Formula & Symmetry & Theory & Result & observed \\
\hline
Hg2O & P21/c & r²SCAN+rVV10 & total magnetic moment per atom 0.00 Bohr magnetons per atom & - \\
EuGdN$_2$ & P4/nmm & r2SCAN meta-GGA & maximum local magnetic moment 6.90 μ_B; magnetization 0.00 T; magnitude of the spin polarization at the Fermi level 0.0 % & - \\
scheelite-type KRuO$_4$ & - & r2SCAN meta-GGA & crystal density 3.37 g/cc; decomposition energy ΔE$_d$ (compound minus competing phases) -24 meV per atom; energy of cohesion 4.31 eV per atom & density 3.32 g/cm³ \\
ZrSiB & Cmcm & r2SCAN meta-GGA & heat of formation -0.61 eV per atom & - \\
TlMoF4 & C2 & r2SCAN meta-GGA & total magnetic moment per atom 0.00 Bohr magnetons per atom & - \\
Rb$_2$GeBr$_6$ & Fm$\bar{3}$m & DFT (PBE) & heat of formation -1.10 eV per atom & - \\
Re$_3$SiAs$_6$ & R$\bar{3}$m & r²SCAN+rVV10 & crystal density 10.45 g/cc; energy of cohesion 4.89 eV per atom & - \\
Y$_2$BiO$_2$ & I4/mmm & DFT (PBE) & computed band gap E$_g$ 0.00 eV & band gap 0 eV (a metal, no gap) \\